Simulation summary

Task: estimate the r²SCAN result for a 2D slab of vanadium diselenide (VSe2) (P-3m1) (layer number N = 1) (remark: not the ground state).
Answer: net moment 0.33 μB/atom

Task: estimate the PBEsol result for the hcp nickel (0001) surface (8.0-Å-thick slab).
Answer: net moment 0.67 μB/atom

Task: estimate the PBE result for the rutile vanadium dioxide (001) surface (P42/mnm) (7.0-Å-thick slab).
Answer: net moment 0.20 μB/atom

Task: estimate the LDA result for the NiAs-type chromium antimonide (10-10) surface (10.1-Å-thick slab).
Answer: net moment 1.28 μB/atom

Task: estimate the PBEsol result for the (110) surface of NiFe (P4/mmm) (6.9 Å film).
Answer: net moment 1.66 μB/atom

Task: estimate the r²SCAN result for a (100) surface slab of Co1 Cu1 Ni1 (~12 Å thick ({0001} of the parent hexagonal lattice), outermost Co replaced by Rh).
Answer: net moment 0.59 μB/atom

Task: estimate the LDA result for the Ge1 Mn1 Nb1 (10-10) surface (P-62m) (5.5-Å-thick slab).
Answer: net moment 0.41 μB/atom

Q: What does PBE give for Co1 Fe2 Ni1 (I-4m2)?
A: The net moment is 1.90 μB/atom.

Task: estimate the r²SCAN result for O4 Ru1 Ti1 (Cmmm).
Answer: net moment 0.33 μB/atom

Q: What does PBE give for Fe1 Mn1 Ni2 (P4/mmm) (remark: doubtful)?
A: The net moment is 1.88 μB/atom.

Task: estimate the WC result for the (001) face of manganese phosphide (MnP) (Pnma) (11.6-Å-thick slab).
Answer: net moment 0.79 μB/atom

Q: What does PBE give for the Ca1 Mn1 Si1 (100) surface (P4/nmm) (5.9-Å-thick slab)?
A: The net moment is 0.70 μB/atom.